{"formula": "amorphous indium-zinc oxide (5:1 In:Zn)", "case": "In atom (bonded to 6 O; 3.06 Å from the defect) at interstitial H (charge -1; as H on metal; nearest metals In at 1.9 Å, In at 2.0 Å, In at 2.9 Å, In at 3.1 Å and In at 3.3 Å)", "xc": "HSE06 on r2SCAN geometries", "remark": "such values missed their lab check, which had only other elements; a learned potential made the glass; usually not the lowest form at this charge; includes a lasting rearrangement of the glass", "¹¹⁵In quadrupolar coupling constant C_Q [MHz]": 156}
{"formula": "amorphous InGaZnO_x (In/Ga/Zn molar ratio 1/4/1)", "case": "In atom (neighbours O at 2.04, 2.15, 2.17, 2.19, 2.22 and 2.35 Å; nearest metal Ga at 2.99 Å), sample 6, generated by quenching, no defect introduced", "xc": "LAK ΔSCF on r2SCAN geometries", "remark": "not checked against measurements; a learned potential made the glass", "XPS chemical shift ΔEb of the In 3d level relative to its mean in the defect-free film [eV]": -0.34}